Simulation summary

The (110) surface of CoNiSi (space group Pnma) (4.4 Å film) was studied in HSE (remark: doubtful: it includes the strain energy of another functional's geometry), where its surface energy equals 1.44 J/m².
The (110) face of Au4Si (space group I-42m, No. 121) (15.9 Å film) was studied in r²SCAN, where its surface energy equals 0.93 J/m².
Within r²SCAN, Pb5STe3Se (space group Imm2, No. 44) is found to have an electron effective mass of 0.19 electron masses.
Within LDA, the (10-10) face of In3Se (space group R-3m, No. 166) (3.4 Å film) (remark: doubtful: it includes the strain energy of another functional's geometry) is found to have a surface energy of 0.48 J/m².
Within HSE, a neutral Au vacancy in Mg3Y3Au2Cu (space group P31m) (27-atom cell) is found to have a density of states within about 0.4 eV of the Fermi level of 0.624 states/eV per atom.
The point defect P_{Se} (site 2 of 3) in GaMnLa3Se7 (space group P6_3, No. 173) (1 in 28) was studied in SOGGA (remark: not the ground state; doubtful: it includes the strain energy of another functional's geometry), where its substitution energy equals 1.96 eV.
Within GGA-PBEsol, the point defect As_{S} in a sheet of VCu2S4 (1 in 16) (remark: doubtful) is found to have a work function of 5.79 eV.
The point defect Hf_{i}^{0} in Al2Pd8Hf (space group Immm, No. 71) (33-atom cell, from the pure elements) was studied in r²SCAN, where its formation energy equals -1.41 eV.
As substituting for Sb in Ti5CuSb3 (space group P63/mcm) (1 in 12) was studied in r²SCAN+SOC, where its density of states within about 0.4 eV of the Fermi level equals 0.675 states/eV per atom.
The point defect Au_{Zn} in SnZnCu2Se3Te (space group Cm, No. 8) (1 in 4) was studied in HSE, where its density of states within about 0.4 eV of the Fermi level equals 0.197 states/eV per atom.
Within r²SCAN, the point defect As_{N} (next to 3 Ca and 3 Zr) in TaZr3Ca4N8 (space group R-3m, No. 166) (1 in 16) is found to have a density of states within about 0.4 eV of the Fermi level of 0.142 states/eV per atom.
Within r²SCAN, the (110) surface of Ca3Zn2Ge4 (space group C2/m) (11.7 Å film) is found to have a density of states within about 0.2 eV of the Fermi level of 0.271 states/eV per atom.